Calculated properties

| Crystal | System | Theory | E_vac − E_CBM [eV] |
|---|---|---|---|
| InSiTe3 | sheet | PBEsol+D3(BJ) | 4.44 |